PBEsol+D3(BJ) predicts that KNa3In4Te8 [P422, no. 89] has a mean electron effective mass of 0.24 m_e. PBE+D3(BJ) predicts that a free-standing 2D crystal of Bi2Sb2Se3STe2 [Pm, no. 6] (1-layer) has a mean electron effective mass of 0.11 m_e. SCAN predicts that Zn6Ga2AlBN8 [P1] has a mean electron effective mass of 0.25 m_e. r2SCAN+D3(BJ) predicts that a free-standing 2D crystal of P-gold(I) bromide (2-layer) has a mean electron effective mass of 0.82 m_e. r²SCAN gives CsInI2 [P-3m1, no. 164] a mean electron effective mass of 0.42 m_e. r2SCAN+D3(BJ) gives ordered GaSe0.5S0.5 [C2/m, no. 12] a mean electron effective mass of 0.18 m_e. LDA+U gives MgHfTiO5 [Amm2, no. 38] (remark: doubtful) a mean electron effective mass of 3.25 m_e. PBEsol gives ordered SnSe0.5S1.5 [P1, no. 1] a mean electron effective mass of 0.26 m_e.